Computed values

Sr2Cd6Sn3 [P-62m]
functional: r²SCAN+rVV10
crystal elongation from the Wulff construction: 1.08
degree of flatness of the equilibrium particle shape: 1
Wulff area ratio A_{hkl}/A_total for the dominant form: 53 %
area-weighted mean surface energy from the Wulff construction: 0.747 J m-2
formation energy at a particle size of 5 nm: -0.200 eV/atom
equilibrium crystal shape (ECS) sphericity Ψ: 0.95

Nb3B2 [P4/mbm]
functional: r²SCAN+rVV10
bulk modulus B: 249 GPa

SrSn3S4 [P21/m], no spin
functional: HSE06+D3
theoretical band gap Eg: 1.07 eV

VO [Pmmn], (010) surface
functional: DFT-r2SCAN
remark: on (010), next to V
ΔE‡_diss from H2O(g) (r²SCAN): 0.15 eV
dissociation barrier of adsorbed H2O (r2SCAN): 0.89 eV
ETS(H2O dissociation, r²SCAN): 0.15 eV
r2SCAN final-state (FS) energy of H2O split into neighbouring adsorbates: -1.28 eV

InGa2P3 [Cc], element: P
functional: r²SCAN, initial state alone
mean initial-state P 2p3/2 core-level binding energy: 127.43 eV
site-to-site spread (max − min) of P 2p3/2 binding energies in the initial-state approximation: 0.15 eV

Mg5CdS6 [C2/m]
functional: r²SCAN+rVV10
density: 3.28 g/cm³
energy relative to competing phases: 19 meV per atom
atomisation energy per atom: 3.93 eV/atom

MnFe3Ga2 [C2/c]
functional: DFT-r2SCAN
volume per atom: 12.6 Å^3/atom

Cu2CdSiSeS3 [Pmn21]
functional: DFT-HSE06
theoretical Eg^dir: 2.08 eV
theoretical band-gap energy (incl. SOC): 2.08 eV